r2SCAN gives ZnTlLiSe2 [C2/m, #12] an E_g (r2SCAN, no SOC) of 1.85 eV.

r2SCAN+rVV10 gives the 121Sb Mössbauer parameters of Sb2Te3 (antimony telluride) [C2/m, #12] a mean IS (vs. InSb) of -5.57 mm/s.

r2SCAN gives Au4AgLa [F-43m, #216] a n(Au 5d) per atom summed over filled states of 9.7 and a band center ε_5d − E_F of occupied Au states of -4.84 eV.

r2SCAN+rVV10 predicts that Pb5BaS6 [C2/m, #12] has a n(Ba 5p) per atom summed over filled states of 6.0, a Ba 5p-band center vs. VBM (occupied states) of -12.41 eV, a n(Pb 6s) per atom summed over filled states of 1.9, a Pb 6s-band center vs. VBM (occupied states) of -7.05 eV, a n(Pb 6p) per atom summed over filled states of 1.5 and a n(S 3p) per atom summed over filled states of 4.8.

r2SCAN predicts that Zn2Au6Ag [C2/m, #12] (remark: metallic, and in good metals electrons carry most of the heat) has a Pugh's ductility index (B/G) of 7.53, a P-wave velocity V_P of 3.15 km/s, a S-wave velocity V_S of 1.06 km/s, a mean sound velocity v_m of 1.20 km/s, a Debye temp. of 140 K and a minimum lattice thermal conductivity of 0.45 W m-1 K-1.

r2SCAN+rVV10 predicts that C17H21NO [P-1, #2] has a Bader volume averaged over C sites of 8.7 Å^3, a Bader volume averaged over H sites of 6.5 Å^3, a Bader volume averaged over O sites of 17.2 Å^3 and a Bader volume averaged over N sites of 10.9 Å^3.

r2SCAN predicts that LaSc4Pd5 [P4/mmm] has a CIELAB lightness of 74, a CIELAB a* of 2, a CIE 1976 b* coordinate of 15 and a CIELAB chroma of 15.

r2SCAN predicts that VCr2PtN [P4/mmm] has a largest magnetic moment from the spin density integrated over an atomic sphere of 2.17 Bohr magnetons, a mean spin splitting ⟨ΔE_s⟩ of the filled bands (topmost 1 eV) of 0.181 eV, a mean spin-splitting energy over the first 1 eV of the unoccupied bands of 0.20 eV, a maximal spin polarization P of the charge current of 17 % and an E(best non-AM order) − E(best AM order) of 68 meV per magnetic atom.

r2SCAN gives PtRh2Ru2 [P-3m1, #164] a density of states at the Fermi level of 0.95 per eV per atom.

r2SCAN+rVV10 gives Co2NiTe6 [P-31m, #162] a B_0 of 52 GPa.

r2SCAN gives Ta2Ti4C5 [C2/m, #12] a B_0 of 231 GPa.

r2SCAN+rVV10 predicts that TaTl2LiS4 [C2, #5] has an electron effective mass m* of 0.87 mₑ.

r2SCAN+rVV10 predicts that HgCuRb2Cl5 [Cmc2_1, #36] has a Bader volume averaged over Rb sites of 26.6 Å^3, a Bader volume averaged over Cu sites of 15.7 Å^3, a Bader volume averaged over Hg sites of 20.4 Å^3 and a Bader volume averaged over Cl sites of 31.2 Å^3.

r2SCAN+rVV10 gives CuClF4 [P2/c] an atomic volume of 14.4 A^3/atom.

r2SCAN+rVV10 gives PdBaSb2 [Cmcm, #63] a principal EFG component V_zz at the Ba site of 1.16 ×10²¹ V/m², an electric field gradient asymmetry η at the barium nucleus of 0.09, a magnitude of the Ba quadrupole coupling constant of 6.62 MHz and a position of the highest-frequency peak in the barium NQR spectrum of 3.31 MHz.

r2SCAN+U gives FeCuGdBaO5 [P4mm, #99] an effective hole mass parallel to the ab plane of 0.40 mₑ.